diamond cubic Si, Zn in an interstitial position (Zn_{i}), charge +1, spin 1/2, about Td symmetry, nucleus: Si with 4 Si at 2.36 to 2.42 Å and 1 Zn at 2.76 Å, 2.76 Å from the atom with the most spin, mean of 6 alike | HSE (remark: probably depends on the cell's size) | net spin on the atom (in its Voronoi cell) 0.016 electrons | net s spin on the atom (in its PAW sphere) 0.003 electrons | net p spin on the atom (in its PAW sphere) 0.001 electrons | net d spin on the atom (in its PAW sphere) 0.002 electrons
hydroxylated (-111)-oriented monoclinic HfO2 surface with 2.3 × 10¹⁴ terminal and 2.3 × 10¹⁴ bridging OH per cm², band of the bend of OH bonded to Hf (3 modes per cell), 1.3 nm² cell | GGA-PBEsol (remark: not checked against measurements) | infrared intensity (per cell, field normal to the surface) 60 km/mol
the gas-phase dissociative electron attachment e⁻ + InF2I → InFI⁻ + F | r²SCAN-D4//ωB97X-D3(BJ) (remark: not checked against measurements) | thermochemical threshold energy at 0 K 1.23 eV
gas-phase dissociative electron attachment e⁻ + W(tBu)Cl5 → W(tBu)Cl4 + Cl⁻ | PBE0-D3(BJ)//ωB97X-D3(BJ) (remark: not checked against measurements) | thermochemical threshold energy at 0 K -1.61 eV
bond scission of adsorbed HCO that gives CO* and H* on platinum (111) | rev-vdW-DF2 (remark: not checked against measurements) | reaction energy (each species adsorbed separately) -1.01 eV
initially bare TiN(100), after adsorbing 8.4 F per nm², reaction 1/2 F2(g) → F(surface), 0.71 nm² cell | rev-vdW-DF2//r²SCAN+rVV10 (remark: not checked against measurements) | mean reaction energy (from zero up to this coverage) -4.06 eV | mean reaction energy (from 5.6 per nm² up to this coverage) -3.78 eV
amorphous SiO2 with 4.1 OH per nm², B2H6 adsorbed, 1.45 nm² cell | transition-state theory on HSE06-D3(BJ)//r²SCAN+rVV10 (remark: not checked against measurements; one patch of a glass that a learned potential made; the slab has a lower form) | Arrhenius activation energy of molecular desorption (250 °C) 0.34 eV | log10 of the rate constant of molecular desorption in s⁻¹ (150 °C) 10.5 | log10 of the rate constant of molecular desorption in s⁻¹ (250 °C) 11.3 | log10 of the rate constant of molecular desorption in s⁻¹ (350 °C) 11.8 | log10 of the rate constant of molecular desorption in s⁻¹ (450 °C) 12.2
low-density a-InGaZnO4 model with ρ = 4.75 g·cm⁻³, O atom (bonded to 2 In and 1 Ga; 1.81 Å from the defect) at interstitial H (charge +1; as a hydroxyl; nearest metals Ga at 2.4 Å, Ga at 2.6 Å, Zn at 2.7 Å, Zn at 2.9 Å and In at 3.2 Å) | r²SCAN (remark: not checked against measurements; a learned potential made the glass; without the cell's charged background, about 0.2 eV higher per unit of positive charge; with the core hole its sign may differ) | initial-state O 1s binding-energy shift (relative to its element's mean in the defect-free film) 0.15 eV | initial-state O 1s binding-energy shift (relative to the same atom without the defect) 0.35 eV